- Al13TiO7N9 (Pm): DFT-r2SCAN shear modulus 104 GPa, Young's modulus 260 GPa
- Pa3Si (Pm-3m): DFT-PBEsol shear modulus 54 GPa, Young's modulus 142 GPa
- MoGeSi (P4/nmm): DFT-r2SCAN shear modulus 141 GPa, Young's modulus 337 GPa
- PdAlF7 (C2221): DFT-r2SCAN shear modulus 27 GPa, Young's modulus 68 GPa
- Zr3Ir4Si4 (Immm): DFT (LDA) shear modulus 112 GPa, Young's modulus 289 GPa
- Mg4PtF12 (P21212): DFT-r2SCAN shear modulus 35 GPa, Young's modulus 88 GPa
- iron thiogallate (I-4): DFT-r2SCAN shear modulus 22 GPa, Young's modulus 57 GPa
- potassium trivanadate (P21/m): DFT-r2SCAN shear modulus 14 GPa, Young's modulus 35 GPa
- LaBiO4 (P21): DFT-r2SCAN shear modulus 49 GPa, Young's modulus 130 GPa
- BaCa7Mn15BeP16 (P3m1): DFT-r2SCAN shear modulus 46 GPa, Young's modulus 111 GPa
- BaAg23CdNi7F48 (P-1): r2SCAN+U shear modulus 14 GPa, Young's modulus 39 GPa
- LiBeNbO3 (P3m1): DFT-r2SCAN shear modulus 122 GPa, Young's modulus 298 GPa
- CoNb2S6 (P-3m1): r2SCAN+rVV10 shear modulus 28 GPa, Young's modulus 72 GPa
- Sc2Fe3Co (P4332): DFT-r2SCAN shear modulus 74 GPa, Young's modulus 186 GPa
- MgFeRu3Os2Al2Si7 (P-1): r2SCAN+rVV10 shear modulus 127 GPa, Young's modulus 316 GPa
- ReCo8 (I4/mmm): DFT-r2SCAN shear modulus 95 GPa, Young's modulus 249 GPa
- fresnoite-type Rb2V3O8: r2SCAN+U shear modulus 22 GPa, Young's modulus 56 GPa
- Hf3Co2Si3 (Cmcm): DFT-r2SCAN shear modulus 112 GPa, Young's modulus 279 GPa
- TlGa3As4 (I-42m): DFT-r2SCAN shear modulus 39 GPa, Young's modulus 98 GPa
- Mg3Al2Si3O12 (Ia-3d): DFT-r2SCAN shear modulus 94 GPa, Young's modulus 239 GPa [lab value: shear modulus 90 GPa (garnet)]
- ordered Ba0.75Sr0.25ThO3 (R3c): DFT-r2SCAN shear modulus 49 GPa, Young's modulus 128 GPa
- Cs2Sc6S9 (P-31m): DFT-r2SCAN shear modulus 30 GPa, Young's modulus 74 GPa
- rubidium aluminate (I-42d): DFT-r2SCAN shear modulus 30 GPa, Young's modulus 79 GPa
- Sr3Hf4N7 (P21/m): DFT-r2SCAN shear modulus 118 GPa, Young's modulus 283 GPa